DFT results

bare Cu(111) versus amorphous Si2N2O with 1.7 NH2, 3.4 OH and 3.4 NH per nm², initial uptake of HfCl4 after the inhibitor (dimethylamino)trimethylsilane (100 Pa; a full layer wherever it stays), partial pressure of the precursor: 10 Pa by transition-state theory on r2SCAN+rVV10 (no better than guessing on published processes) (remark: this method missed its lab check on sticking probabilities; first steps on ideal surfaces, not a film's selectivity; one patch of a glass that a learned potential made; the limits are for a further step that takes 1 s or no time; the slab has a lower form; this approach missed its lab check on selectivity; uptake on Si2N2O may be too low) -> minimum log10 ratio of the uptake rate on Cu(111) to that on Si2N2O at 150 °C 20.1, minimum log10 ratio of the uptake rate on Cu(111) to that on Si2N2O at 250 °C 14.2, minimum log10 ratio of the uptake rate on Cu(111) to that on Si2N2O at 350 °C 10.3, orders of magnitude by which uptake on Cu(111) is faster than on Si2N2O at 150 °C, upper limit 23.2, orders of magnitude by which uptake on Cu(111) is faster than on Si2N2O at 250 °C, upper limit 19.8, orders of magnitude by which uptake on Cu(111) is faster than on Si2N2O at 350 °C, upper limit 17.4